| Compound | Space group | System | Functional | Atomic volume [A^3/atom] |
|---|---|---|---|---|
| NiMoP₂ | P6₃/mmc | uniaxially strained by +2.4% along [0001] | DFT (PBE) | 13.7 |
| Hg₂H | P3̄m1 | - | DFT-LDA | 16.5 |